Computed values

1. zinc-blende ZnS [F-43m, cubic], interstitial H atom: HSE06 H–S nearest-neighbour bond length for charge +1 1.34 Å